First-principles data

When CeNiAl [P-62m] is calculated with DFT-r2SCAN, the magnetic moment per atom is 0.00 μB/atom.